DFT results

[HSE06] 4H-silicon carbide, O-H pair (O_{C}–H_{i}), energetically preferred configuration in each charge state (remark: not checked against measurements): E_f(strained) − E_f(unstrained) for q = +1 at E_F = E_VBM, hydrostatic ΔV/V_0 = -1.5% = 74 meV, E_f(strained) − E_f(unstrained) for q = +1 at E_F = E_VBM, hydrostatic ΔV/V_0 = +1.5% = -75 meV, E_form(ε_biax = -2%) − E_form(ε_biax = 0), (001) plane, q = +1, E_F = E_V = 249 meV, ΔE_form (-1% strain, uniaxial stress ∥ [100], q = +1, E_F at VBM, most stable orientation) = 38 meV, ΔE_form (+1% strain, uniaxial stress ∥ [100], q = +1, E_F at VBM, most stable orientation) = -113 meV
[HSE06] C in Fd-3m, Ru on C's site, in its lowest form at each charge: E_f(strained) − E_f(unstrained) for q = +1 at E_F = E_VBM, hydrostatic ΔV/V_0 = -1.5% = 543 meV, E_f(strained) − E_f(unstrained) for q = +1 at E_F = E_VBM, hydrostatic ΔV/V_0 = +1.5% = -528 meV, ΔE_f at -2% biaxial strain in the (001) plane, lowest-energy defect orientation, q = +1, E_F = E_VBM = 1256 meV, ΔE_form (-1% strain, uniaxial stress ∥ [110], q = +1, E_F at VBM, most stable orientation) = 319 meV, ΔE_form (+1% strain, uniaxial stress ∥ [110], q = +1, E_F at VBM, most stable orientation) = -262 meV
[HSE06] silicon-I, F interstitial, energetically preferred configuration in each charge state: E_f(strained) − E_f(unstrained) for q = -1 at E_F = E_VBM, hydrostatic ΔV/V_0 = -1.5% = 51 meV, E_f(strained) − E_f(unstrained) for q = -1 at E_F = E_VBM, hydrostatic ΔV/V_0 = +1.5% = -49 meV, ΔE_f at -2% biaxial strain in the (001) plane, lowest-energy defect orientation, q = -1, E_F = E_VBM = -8 meV, ΔE_f at +2% biaxial strain in the (001) plane, lowest-energy defect orientation, q = -1, E_F = E_VBM = -248 meV, ΔE_form (-1% strain, uniaxial stress ∥ [110], q = -1, E_F at VBM, most stable orientation) = -55 meV, ΔE_form (+1% strain, uniaxial stress ∥ [110], q = -1, E_F at VBM, most stable orientation) = -60 meV
[HSE06] diamond-cubic Ge in Fd-3m, Ta on Ge's site, in its lowest form at each charge: ΔE^f (q = 0, hydrostatic, ΔV/V_0 = -1.5%) = 65 meV, ΔE^f (q = 0, hydrostatic, ΔV/V_0 = +1.5%) = -62 meV, strain-induced change in formation energy of the defect in charge state 0, most favourable orientation, (001) biaxial strain of -2% = 28 meV, strain-induced change in formation energy of the defect in charge state 0, most favourable orientation, (001) biaxial strain of +2% = -167 meV, formation enthalpy change of the defect in charge state 0 with uniaxial loading along [110] to -1% strain, preferred orientation = 8 meV, formation enthalpy change of the defect in charge state 0 with uniaxial loading along [110] to +1% strain, preferred orientation = -38 meV
[HSE06] α-alumina, C-vacancy pair (C_{O}–V_{O}), energetically preferred configuration in each charge state (remark: the supercell may bias an open shell's anisotropy; not checked against measurements): E_f(strained) − E_f(unstrained) for q = +1 at E_F = E_VBM, hydrostatic ΔV/V_0 = -1.5% = 186 meV, E_f(strained) − E_f(unstrained) for q = +1 at E_F = E_VBM, hydrostatic ΔV/V_0 = +1.5% = -189 meV, E_form(ε_biax = -2%) − E_form(ε_biax = 0), (001) plane, q = +1, E_F = E_V = 536 meV, E_form(ε_biax = +2%) − E_form(ε_biax = 0), (001) plane, q = +1, E_F = E_V = -379 meV, ΔE_form (-1% strain, uniaxial stress ∥ [100], q = +1, E_F at VBM, most stable orientation) = 66 meV, ΔE_form (+1% strain, uniaxial stress ∥ [100], q = +1, E_F at VBM, most stable orientation) = -100 meV
[HSE06] β-Si3N4 in P63/m, Sc on Si's site, in its lowest form at each charge (remark: not checked against measurements): E_f(strained) − E_f(unstrained) for q = -1 at E_F = E_VBM, hydrostatic ΔV/V_0 = -1.5% = 291 meV, E_f(strained) − E_f(unstrained) for q = -1 at E_F = E_VBM, hydrostatic ΔV/V_0 = +1.5% = -289 meV, E_form(ε_biax = -2%) − E_form(ε_biax = 0), (001) plane, q = -1, E_F = E_V = 445 meV, E_form(ε_biax = +2%) − E_form(ε_biax = 0), (001) plane, q = -1, E_F = E_V = -523 meV, ΔE_form (-1% strain, uniaxial stress ∥ [100], q = -1, E_F at VBM, most stable orientation) = 26 meV, ΔE_form (+1% strain, uniaxial stress ∥ [100], q = -1, E_F at VBM, most stable orientation) = -128 meV
[PBEsol] aluminum (Al) in Fm-3m, No. 225, substitutional Re atom (remark: this method missed its lab check): formation energy change ΔE_form for a -1.5% hydrostatic change in cell volume = -66 meV, formation energy change ΔE_form for a +1.5% hydrostatic change in cell volume = 69 meV, change in defect formation energy at -2% biaxial strain in the (111) plane = -101 meV, change in defect formation energy at +2% biaxial strain in the (111) plane = 100 meV, formation energy change ΔE_form (uniaxial stress ∥ [100], -1% strain) = -10 meV, formation energy change ΔE_form (uniaxial stress ∥ [100], +1% strain) = 19 meV
[PBEsol] α-titanium, substitutional Ag atom (remark: this method missed its lab check): formation energy change ΔE_form for a -1.5% hydrostatic change in cell volume = -6 meV, formation energy change ΔE_form for a +1.5% hydrostatic change in cell volume = 7 meV, change in defect formation energy at -2% biaxial strain in the (001) plane = -45 meV, change in defect formation energy at +2% biaxial strain in the (001) plane = 46 meV, formation energy change ΔE_form (uniaxial stress ∥ [100], -1% strain) = -7 meV, formation energy change ΔE_form (uniaxial stress ∥ [100], +1% strain) = 8 meV
[HSE06] hexagonal gallium nitride, Rh substitutional on Ga, energetically preferred configuration in each charge state (remark: not checked against measurements): E_f(strained) − E_f(unstrained) for q = -1 at E_F = E_VBM, hydrostatic ΔV/V_0 = -1.5% = 118 meV, E_f(strained) − E_f(unstrained) for q = -1 at E_F = E_VBM, hydrostatic ΔV/V_0 = +1.5% = -116 meV, E_form(ε_biax = -2%) − E_form(ε_biax = 0), (001) plane, q = -1, E_F = E_V = 147 meV, E_form(ε_biax = +2%) − E_form(ε_biax = 0), (001) plane, q = -1, E_F = E_V = -321 meV, ΔE_form (-1% strain, uniaxial stress ∥ [100], q = -1, E_F at VBM, most stable orientation) = -11 meV, ΔE_form (+1% strain, uniaxial stress ∥ [100], q = -1, E_F at VBM, most stable orientation) = -67 meV
[HSE06] rutile tin dioxide, F substitutional on O, energetically preferred configuration in each charge state (remark: not checked against measurements): E_f(strained) − E_f(unstrained) for q = +1 at E_F = E_VBM, hydrostatic ΔV/V_0 = -1.5% = 15 meV, E_f(strained) − E_f(unstrained) for q = +1 at E_F = E_VBM, hydrostatic ΔV/V_0 = +1.5% = -18 meV, E_form(ε_biax = -2%) − E_form(ε_biax = 0), (001) plane, q = +1, E_F = E_V = -17 meV, E_form(ε_biax = +2%) − E_form(ε_biax = 0), (001) plane, q = +1, E_F = E_V = -18 meV, change in defect formation energy at -1% strain under uniaxial stress along [100], charge state +1, Fermi level at the VBM = -3 meV, change in defect formation energy at +1% strain under uniaxial stress along [100], charge state +1, Fermi level at the VBM = -3 meV
[HSE06] 2H-aluminum nitride, Ir substitutional on Al, energetically preferred configuration in each charge state (remark: not checked against measurements): ΔE^f (q = 0, hydrostatic, ΔV/V_0 = -1.5%) = 106 meV, ΔE^f (q = 0, hydrostatic, ΔV/V_0 = +1.5%) = -104 meV, ΔE_form (-2% biaxial strain, (001) plane, q = 0) = 423 meV, ΔE_form (+2% biaxial strain, (001) plane, q = 0) = -447 meV, formation enthalpy change of the defect in charge state 0 with uniaxial loading along [100] to -1% strain, preferred orientation = 75 meV, formation enthalpy change of the defect in charge state 0 with uniaxial loading along [100] to +1% strain, preferred orientation = -83 meV
[HSE06] monoclinic HfO2 in P21/c, vacancy of O, in its lowest form at each charge (remark: not checked against measurements): E_f(strained) − E_f(unstrained) for q = +2 at E_F = E_VBM, hydrostatic ΔV/V_0 = -1.5% = -2 meV, E_f(strained) − E_f(unstrained) for q = +2 at E_F = E_VBM, hydrostatic ΔV/V_0 = +1.5% = -26 meV, E_form(ε_biax = -2%) − E_form(ε_biax = 0), (001) plane, q = +2, E_F = E_V = -178 meV, E_form(ε_biax = +2%) − E_form(ε_biax = 0), (001) plane, q = +2, E_F = E_V = -1 meV, change in defect formation energy at -1% strain under uniaxial stress along [100], charge state +2, Fermi level at the VBM = -47 meV, change in defect formation energy at +1% strain under uniaxial stress along [100], charge state +2, Fermi level at the VBM = 39 meV
[HSE06] magnesium oxide (MgO) in Fm-3m, No. 225, N-vacancy pair (N_{O}–V_{O}), energetically preferred configuration in each charge state (remark: not checked against measurements): E_f(strained) − E_f(unstrained) for q = -1 at E_F = E_VBM, hydrostatic ΔV/V_0 = -1.5% = 108 meV, E_f(strained) − E_f(unstrained) for q = -1 at E_F = E_VBM, hydrostatic ΔV/V_0 = +1.5% = -110 meV, ΔE_f at -2% biaxial strain in the (001) plane, lowest-energy defect orientation, q = -1, E_F = E_VBM = 114 meV, ΔE_f at +2% biaxial strain in the (001) plane, lowest-energy defect orientation, q = -1, E_F = E_VBM = -251 meV, ΔE_form (-1% strain, uniaxial stress ∥ [110], q = -1, E_F at VBM, most stable orientation) = 7 meV, ΔE_form (+1% strain, uniaxial stress ∥ [110], q = -1, E_F at VBM, most stable orientation) = -96 meV
[HSE06] InGaZnO4 in P2/m, Al on Ga's site next to N on O's site, with its cations ordered, in its lowest form at each charge (remark: the pair may not be bound; not checked against measurements): E_f(strained) − E_f(unstrained) for q = -1 at E_F = E_VBM, hydrostatic ΔV/V_0 = -1.5% = -34 meV, E_f(strained) − E_f(unstrained) for q = -1 at E_F = E_VBM, hydrostatic ΔV/V_0 = +1.5% = 29 meV, E_form(ε_biax = -2%) − E_form(ε_biax = 0), (001) plane, q = -1, E_F = E_V = 39 meV, E_form(ε_biax = +2%) − E_form(ε_biax = 0), (001) plane, q = -1, E_F = E_V = -38 meV, change in defect formation energy at -1% strain under uniaxial stress along [100], charge state -1, Fermi level at the VBM = -5 meV, change in defect formation energy at +1% strain under uniaxial stress along [100], charge state -1, Fermi level at the VBM = 6 meV
[HSE06] hexagonal lanthanum oxide in P-3m1, No. 164, Co substitutional on La, energetically preferred configuration in each charge state (remark: the supercell may bias an open shell's anisotropy; not checked against measurements): ΔE^f (q = 0, hydrostatic, ΔV/V_0 = -1.5%) = -34 meV, ΔE^f (q = 0, hydrostatic, ΔV/V_0 = +1.5%) = 14 meV, ΔE_form (-2% biaxial strain, (001) plane, q = 0) = -402 meV, ΔE_form (+2% biaxial strain, (001) plane, q = 0) = 255 meV, formation enthalpy change of the defect in charge state 0 with uniaxial loading along [100] to -1% strain, preferred orientation = -40 meV, formation enthalpy change of the defect in charge state 0 with uniaxial loading along [100] to +1% strain, preferred orientation = 14 meV
[HSE06] beta-Ga2O3 in C2/m, C on O's site next to C on O's site, in its lowest form at each charge (remark: the supercell may bias an open shell's anisotropy; not checked against measurements): E_f(strained) − E_f(unstrained) for q = +1 at E_F = E_VBM, hydrostatic ΔV/V_0 = -1.5% = 117 meV, E_f(strained) − E_f(unstrained) for q = +1 at E_F = E_VBM, hydrostatic ΔV/V_0 = +1.5% = -121 meV, E_form(ε_biax = -2%) − E_form(ε_biax = 0), (001) plane, q = +1, E_F = E_V = 112 meV, change in defect formation energy at -1% strain under uniaxial stress along [100], charge state +1, Fermi level at the VBM = -40 meV, change in defect formation energy at +1% strain under uniaxial stress along [100], charge state +1, Fermi level at the VBM = 46 meV
[HSE06] zinc-blende gallium arsenide, O-vacancy pair (O_{As}–V_{Ga}), energetically preferred configuration in each charge state: ΔE^f (q = 0, hydrostatic, ΔV/V_0 = -1.5%) = -205 meV, ΔE^f (q = 0, hydrostatic, ΔV/V_0 = +1.5%) = 180 meV, strain-induced change in formation energy of the defect in charge state 0, most favourable orientation, (001) biaxial strain of -2% = -376 meV, strain-induced change in formation energy of the defect in charge state 0, most favourable orientation, (001) biaxial strain of +2% = 218 meV, formation enthalpy change of the defect in charge state 0 with uniaxial loading along [110] to -1% strain, preferred orientation = -140 meV, formation enthalpy change of the defect in charge state 0 with uniaxial loading along [110] to +1% strain, preferred orientation = 10 meV
[HSE06] bixbyite indium oxide, In-site vacancy, energetically preferred configuration in each charge state (remark: not checked against measurements): E_f(strained) − E_f(unstrained) for q = -3 at E_F = E_VBM, hydrostatic ΔV/V_0 = -1.5% = 154 meV, E_f(strained) − E_f(unstrained) for q = -3 at E_F = E_VBM, hydrostatic ΔV/V_0 = +1.5% = -169 meV, ΔE_f at -2% biaxial strain in the (001) plane, lowest-energy defect orientation, q = -3, E_F = E_VBM = 40 meV, ΔE_f at +2% biaxial strain in the (001) plane, lowest-energy defect orientation, q = -3, E_F = E_VBM = -381 meV, ΔE_form (-1% strain, uniaxial stress ∥ [110], q = -3, E_F at VBM, most stable orientation) = -13 meV, ΔE_form (+1% strain, uniaxial stress ∥ [110], q = -3, E_F at VBM, most stable orientation) = -80 meV
[HSE06] zinc-blende SiGe, W interstitial, ordered phase of the alloy, minimum-energy defect configuration at each q (remark: not checked against measurements): ΔE^f (q = 0, hydrostatic, ΔV/V_0 = -1.5%) = 37 meV, ΔE^f (q = 0, hydrostatic, ΔV/V_0 = +1.5%) = -33 meV, strain-induced change in formation energy of the defect in charge state 0, most favourable orientation, (001) biaxial strain of -2% = 69 meV, strain-induced change in formation energy of the defect in charge state 0, most favourable orientation, (001) biaxial strain of +2% = -51 meV, formation enthalpy change of the defect in charge state 0 with uniaxial loading along [110] to -1% strain, preferred orientation = 12 meV, formation enthalpy change of the defect in charge state 0 with uniaxial loading along [110] to +1% strain, preferred orientation = -16 meV
[PBEsol] B2 ruthenium aluminide, Ir substitutional on Al (remark: not checked against measurements): formation energy change ΔE_form for a -1.5% hydrostatic change in cell volume = 53 meV, formation energy change ΔE_form for a +1.5% hydrostatic change in cell volume = -46 meV, change in defect formation energy at -2% biaxial strain in the (001) plane = 60 meV, change in defect formation energy at +2% biaxial strain in the (001) plane = -72 meV, formation energy change ΔE_form (uniaxial stress ∥ [100], -1% strain) = 11 meV, formation energy change ΔE_form (uniaxial stress ∥ [100], +1% strain) = -13 meV
[PBEsol] rock-salt titanium nitride, Ni substitutional on Ti (remark: not checked against measurements): formation energy change ΔE_form for a -1.5% hydrostatic change in cell volume = 19 meV, formation energy change ΔE_form for a +1.5% hydrostatic change in cell volume = -24 meV, change in defect formation energy at -2% biaxial strain in the (001) plane = -48 meV, formation energy change ΔE_form (uniaxial stress ∥ [100], -1% strain) = -4 meV, formation energy change ΔE_form (uniaxial stress ∥ [100], +1% strain) = -21 meV
[HSE06] quartz (silica) in P3_221, No. 154, Ir substitutional on Si, energetically preferred configuration in each charge state (remark: not checked against measurements): E_f(strained) − E_f(unstrained) for q = +1 at E_F = E_VBM, hydrostatic ΔV/V_0 = -1.5% = -2 meV, E_f(strained) − E_f(unstrained) for q = +1 at E_F = E_VBM, hydrostatic ΔV/V_0 = +1.5% = 10 meV, E_form(ε_biax = -2%) − E_form(ε_biax = 0), (001) plane, q = +1, E_F = E_V = -64 meV, E_form(ε_biax = +2%) − E_form(ε_biax = 0), (001) plane, q = +1, E_F = E_V = 93 meV, ΔE_form (-1% strain, uniaxial stress ∥ [100], q = +1, E_F at VBM, most stable orientation) = -50 meV, ΔE_form (+1% strain, uniaxial stress ∥ [100], q = +1, E_F at VBM, most stable orientation) = 12 meV
[PBEsol] face-centered cubic iridium, substitutional Ge atom (remark: this method missed its lab check): formation energy change ΔE_form for a -1.5% hydrostatic change in cell volume = 9 meV, formation energy change ΔE_form for a +1.5% hydrostatic change in cell volume = -15 meV, change in defect formation energy at -2% biaxial strain in the (111) plane = -33 meV, change in defect formation energy at +2% biaxial strain in the (111) plane = -83 meV, formation energy change ΔE_form (uniaxial stress ∥ [100], -1% strain) = -4 meV, formation energy change ΔE_form (uniaxial stress ∥ [100], +1% strain) = -11 meV
[HSE06] zinc-blende aluminum arsenide in F-43m, No. 216, As-site vacancy, energetically preferred configuration in each charge state (remark: not checked against measurements): E_f(strained) − E_f(unstrained) for q = +3 at E_F = E_VBM, hydrostatic ΔV/V_0 = -1.5% = 139 meV, E_f(strained) − E_f(unstrained) for q = +3 at E_F = E_VBM, hydrostatic ΔV/V_0 = +1.5% = -139 meV, ΔE_f at -2% biaxial strain in the (001) plane, lowest-energy defect orientation, q = +3, E_F = E_VBM = 370 meV, ΔE_f at +2% biaxial strain in the (001) plane, lowest-energy defect orientation, q = +3, E_F = E_VBM = 145 meV, ΔE_form (-1% strain, uniaxial stress ∥ [110], q = +3, E_F at VBM, most stable orientation) = 227 meV, ΔE_form (+1% strain, uniaxial stress ∥ [110], q = +3, E_F at VBM, most stable orientation) = 41 meV
[HSE06] cubic zinc selenide, H-H pair (H_{i}–H_{i}), energetically preferred configuration in each charge state (remark: not checked against measurements): ΔE^f (q = 0, hydrostatic, ΔV/V_0 = -1.5%) = 38 meV, ΔE^f (q = 0, hydrostatic, ΔV/V_0 = +1.5%) = -37 meV, strain-induced change in formation energy of the defect in charge state 0, most favourable orientation, (001) biaxial strain of -2% = 46 meV, strain-induced change in formation energy of the defect in charge state 0, most favourable orientation, (001) biaxial strain of +2% = -46 meV, formation enthalpy change of the defect in charge state 0 with uniaxial loading along [110] to -1% strain, preferred orientation = 9 meV, formation enthalpy change of the defect in charge state 0 with uniaxial loading along [110] to +1% strain, preferred orientation = -14 meV
[HSE06] anatase TiO2 in I41/amd, F on O's site next to a vacancy of Ti, in its lowest form at each charge (remark: not checked against measurements): E_f(strained) − E_f(unstrained) for q = -3 at E_F = E_VBM, hydrostatic ΔV/V_0 = -1.5% = 44 meV, E_form(ε_biax = -2%) − E_form(ε_biax = 0), (001) plane, q = -3, E_F = E_V = 568 meV, ΔE_form (-1% strain, uniaxial stress ∥ [100], q = -3, E_F at VBM, most stable orientation) = 119 meV
[HSE06] cubic scandium oxide in Ia-3, No. 206, vacancy-H pair (V_{Sc}–H_{i}), energetically preferred configuration in each charge state (remark: not checked against measurements): E_f(strained) − E_f(unstrained) for q = -2 at E_F = E_VBM, hydrostatic ΔV/V_0 = -1.5% = 86 meV, E_f(strained) − E_f(unstrained) for q = -2 at E_F = E_VBM, hydrostatic ΔV/V_0 = +1.5% = -101 meV, ΔE_f at -2% biaxial strain in the (001) plane, lowest-energy defect orientation, q = -2, E_F = E_VBM = -119 meV, ΔE_f at +2% biaxial strain in the (001) plane, lowest-energy defect orientation, q = -2, E_F = E_VBM = -441 meV, ΔE_form (-1% strain, uniaxial stress ∥ [110], q = -2, E_F at VBM, most stable orientation) = -52 meV, ΔE_form (+1% strain, uniaxial stress ∥ [110], q = -2, E_F at VBM, most stable orientation) = -85 meV
[HSE06] monoclinic zirconia, C-C pair (C_{O}–C_{O}), energetically preferred configuration in each charge state (remark: not checked against measurements): ΔE^f (q = 0, hydrostatic, ΔV/V_0 = -1.5%) = 154 meV, ΔE^f (q = 0, hydrostatic, ΔV/V_0 = +1.5%) = -170 meV, ΔE_form (-2% biaxial strain, (001) plane, q = 0) = 36 meV, ΔE_form (+2% biaxial strain, (001) plane, q = 0) = -133 meV, change in defect formation energy at -1% strain under uniaxial stress along [100], charge state 0 = -17 meV, change in defect formation energy at +1% strain under uniaxial stress along [100], charge state 0 = 14 meV
[HSE06] cubic yttrium oxide, F-N pair (F_{O}–N_{O}), energetically preferred configuration in each charge state (remark: not checked against measurements): ΔE^f (q = 0, hydrostatic, ΔV/V_0 = -1.5%) = 55 meV, ΔE^f (q = 0, hydrostatic, ΔV/V_0 = +1.5%) = -56 meV, strain-induced change in formation energy of the defect in charge state 0, most favourable orientation, (001) biaxial strain of -2% = 62 meV, strain-induced change in formation energy of the defect in charge state 0, most favourable orientation, (001) biaxial strain of +2% = -86 meV, formation enthalpy change of the defect in charge state 0 with uniaxial loading along [110] to -1% strain, preferred orientation = -1 meV, formation enthalpy change of the defect in charge state 0 with uniaxial loading along [110] to +1% strain, preferred orientation = -31 meV
[HSE06] α-quartz germanium dioxide in P3_121, No. 152, H-H pair (H_{i}–H_{i}), energetically preferred configuration in each charge state (remark: the pair may not be bound; not checked against measurements): E_f(strained) − E_f(unstrained) for q = +2 at E_F = E_VBM, hydrostatic ΔV/V_0 = -1.5% = -10 meV, E_f(strained) − E_f(unstrained) for q = +2 at E_F = E_VBM, hydrostatic ΔV/V_0 = +1.5% = 9 meV, E_form(ε_biax = -2%) − E_form(ε_biax = 0), (001) plane, q = +2, E_F = E_V = -45 meV, E_form(ε_biax = +2%) − E_form(ε_biax = 0), (001) plane, q = +2, E_F = E_V = 68 meV, ΔE_form (-1% strain, uniaxial stress ∥ [100], q = +2, E_F at VBM, most stable orientation) = -39 meV, ΔE_form (+1% strain, uniaxial stress ∥ [100], q = +2, E_F at VBM, most stable orientation) = 2 meV
[HSE06] ZB indium phosphide, As substitutional on In, energetically preferred configuration in each charge state: E_f(strained) − E_f(unstrained) for q = +1 at E_F = E_VBM, hydrostatic ΔV/V_0 = -1.5% = -20 meV, E_f(strained) − E_f(unstrained) for q = +1 at E_F = E_VBM, hydrostatic ΔV/V_0 = +1.5% = 18 meV, E_form(ε_biax = -2%) − E_form(ε_biax = 0), (001) plane, q = +1, E_F = E_V = 40 meV, E_form(ε_biax = +2%) − E_form(ε_biax = 0), (001) plane, q = +1, E_F = E_V = 141 meV, change in defect formation energy at -1% strain under uniaxial stress along [110], charge state +1, Fermi level at the VBM = 41 meV, change in defect formation energy at +1% strain under uniaxial stress along [110], charge state +1, Fermi level at the VBM = 33 meV
[HSE06] calcium fluoride (CaF2) in Fm-3m, No. 225, H-H pair (H_{i}–H_{i}), energetically preferred configuration in each charge state (remark: the pair may not be bound; not checked against measurements): E_f(strained) − E_f(unstrained) for q = +2 at E_F = E_VBM, hydrostatic ΔV/V_0 = -1.5% = 142 meV, E_f(strained) − E_f(unstrained) for q = +2 at E_F = E_VBM, hydrostatic ΔV/V_0 = +1.5% = -148 meV, ΔE_f at -2% biaxial strain in the (001) plane, lowest-energy defect orientation, q = +2, E_F = E_VBM = 324 meV, ΔE_f at +2% biaxial strain in the (001) plane, lowest-energy defect orientation, q = +2, E_F = E_VBM = -175 meV, ΔE_form (-1% strain, uniaxial stress ∥ [110], q = +2, E_F at VBM, most stable orientation) = -10 meV, ΔE_form (+1% strain, uniaxial stress ∥ [110], q = +2, E_F at VBM, most stable orientation) = -96 meV